Calculated properties

lanthanum scandium aluminum oxide (La2ScAlO6) (space group Fm-3m, cubic)
functional: SCAN
remark: doubtful
orientationally averaged effective hole mass (harmonic average): 1.007 m₀